Computed values

formula & system & theory & remark & result \\
\hline
β-Si3N4(0001) with 6.0 NH2 and 6.0 NH per nm² & etch step (*N)2(*NH)SiH + HF(g) → (*N)2(*NH)SiF + H2(g) (HF replacing H), 1.50 nm² cell & HSE06-D3(BJ)//r2SCAN+rVV10 & not checked against measurements & energy of adsorption before reaction (negative = favourable) -0.54 eV; ΔE (separated reactants → separated products) -1.42 eV; reaction energy before product desorption (relative to isolated reactants) -1.51 eV; E_des of the gaseous product 0.08 eV \\
α-cristobalite SiO₂(101) surface with a single-silanol density of 4.9 nm⁻² & reaction O-Si(nPr)(OMe)2* + H → O-Si(OMe)2* + C3H8 (ligand's removal by a hydrogen atom; following O-H* + Si(nPr)(OMe)3 → O-Si(nPr)(OMe)2* + MeOH; the grafted Si is bonded to one O of the surface), 1.63 nm² cell & ωB97M-V//r2SCAN+rVV10 with a CCSD(T) cluster correction & not checked against measurements & ΔE_ads before reaction (negative if bound) -0.01 eV; ΔE_rxn from the separated reactants to the separated products -0.23 eV; energy of the adsorbed products relative to the separated reactants, before desorption -0.56 eV; energy required to desorb the gaseous product 0.33 eV \\
GaN (0001) growth surface, 2×2, with N adatoms and H surface coverage & reaction H(g) + H* → H2(g) (abstraction by a radical) at a surface N adatom, 1.05 nm² cell & RPBE//r2SCAN+rVV10 & not checked against measurements & ΔE_ads before reaction (negative if bound) 0.05 eV; ΔE_rxn from the separated reactants to the separated products 0.08 eV; energy of the adsorbed products relative to the separated reactants, before desorption 0.08 eV; energy required to desorb the gaseous product -0.01 eV \\
Si(111) covered by 1 ML F (one per top Si atom) & etch step (*Si)3Si• + CH3F(g) → (*Si)3SiF + CH3(g) (the dangling bond taking F from CH3F), 1.15 nm² cell & RPBE//r2SCAN+rVV10 & not checked against measurements & adsorption energy of the reactant in the initial state, negative when bound 0.08 eV; ΔE_rxn (separated reactants → separated products) -0.65 eV; ΔE from separated reactants to adsorbed products, prior to desorption -0.59 eV; E_des(product) -0.07 eV \\
otherwise H-passivated 4H-SiC(0001̄) surface with bilayer-high steps & reaction Al(CH3)3(g) → Al(CH3)2* + CH3* (dissociative adsorption; Al(CH3)2 goes to the C atom and CH3 to the Si atom) at an atom of a step's edge and a top atom bonded to it (bare Si and bare C), 2.62 nm² cell & RPBE//r2SCAN+rVV10 & not checked against measurements & ΔE_ads before reaction (negative if bound) -0.71 eV; energy of reaction, from isolated reactants to product -2.02 eV \\
Ge(100)-(2×1), with one F on each dimer atom & etch step (*Ge)2(*GeF)GeF + HF(g) → (*Ge)2GeF2 + *GeHF (HF breaking the Ge-Ge dimer bond), 1.28 nm² cell & HSE06-D3(BJ)//r2SCAN+rVV10 & not checked against measurements & energy of adsorption before reaction (negative = favourable) -0.36 eV; ΔE_rxn from isolated reactants to product -0.69 eV \\
LaF₃(0001) & ligand transfer F* + SiBr4 → Br* + SiFBr3, which hands Br to a top La atom (originally bonded to 9 F), 1.33 nm² cell & HSE06-D3(BJ)//r2SCAN+rVV10 & not checked against measurements & adsorption energy of the reactant in the initial state, negative when bound -0.86 eV; ΔE_rxn (separated reactants → separated products) -0.83 eV; ΔE from separated reactants to adsorbed products, prior to desorption -1.63 eV; E_des(product) 0.81 eV \\
monolayer MoS2, with one top S in 16 missing & etch step HBr(g) → Br (on 1 Mo) + H (on 2 Mo) (HBr splitting its H-Br bond, starting over Mo and S), 1.40 nm² cell & rev-vdW-DF2//r2SCAN+rVV10 & not checked against measurements & adsorption energy of the reactant in the initial state, negative when bound -0.26 eV; reaction energy referenced to the separated reactants -0.23 eV \\